Calculated properties

According to rev-vdW-DF2, Zr2SnSe6 in P-31m has a frequency of the lowest Γ-point optical mode (negative values denote imaginary frequencies) of 37.43 cm-1. According to SevenNet-l3i5 (machine-learned potential), Zr3Pd2Cu in Cmmm (remark: doubtful: it relaxed to a cell whose proportions differ from the given one's by over 8%) has a frequency of the lowest Γ-point optical mode (negative values denote imaginary frequencies) of -33.98 cm-1. According to WC, Au2HgSiSe4 in I-42m has a frequency of the lowest Γ-point optical mode (negative values denote imaginary frequencies) of -39.00 cm-1. At the PET-MAD-S 1.6 (machine-learned potential) level, Sr2CdPBi in P4/mmm shows a frequency of the lowest Γ-point optical mode (negative values denote imaginary frequencies) of -51.46 cm-1. At the HISS level, ScPt5As in P4/mmm shows a frequency of the lowest Γ-point optical mode (negative values denote imaginary frequencies) of 84.08 cm-1. According to MACE-MPA-0 (machine-learned potential), FeIr4In3 in P4/mmm has a frequency of the lowest Γ-point optical mode (negative values denote imaginary frequencies) of 69.28 cm-1. According to HSE, ordered Mg0.25Zn0.75Pd in P4/mmm has a frequency of the lowest Γ-point optical mode (negative values denote imaginary frequencies) of 102.5 cm-1. At the MACE-MPA-0 (machine-learned potential) level, Ni4Au3In3 in P2/m shows a frequency of the lowest Γ-point optical mode (negative values denote imaginary frequencies) of 43.60 cm-1.